DFT results

* substitutional Cl on the O site in amorphous In-Zn-O (In:Zn = 2:1): HSE06 (relaxed in HSE06) (remark: a learned potential made the glass; not checked against measurements; the sites that gave a value needn't be typical; some of the neutral vacancies are shallow in r2SCAN, and may ionise in a larger cell) standard deviation over sites of the Fermi level, counted upwards from the conduction band minimum, at which the ion takes two electrons and parts into a neutral O vacancy and a distant ion (charge +1) 0.16 eV
* F on O's site in amorphous In-Zn oxide (In:Zn = 1:1): DD-PBE0 (remark: a learned potential made the glass; not checked against measurements; the sites that gave a value needn't be typical; some of the neutral vacancies are shallow in r2SCAN, and may ionise in a larger cell) standard deviation over sites of the Fermi level, counted upwards from the conduction band minimum, at which the ion takes two electrons and parts into a neutral O vacancy and a distant ion (charge +1) 0.24 eV
* substitutional Cl on the O site in amorphous In-Zn-O (In:Zn = 5:1): HSE06 (remark: a learned potential made the glass; not checked against measurements; the sites that gave a value needn't be typical; some of the neutral vacancies are shallow in r2SCAN, and may ionise in a larger cell) standard deviation over sites of the Fermi level, counted upwards from the conduction band minimum, at which the ion takes two electrons and parts into a neutral O vacancy and a distant ion (charge +1) 0.51 eV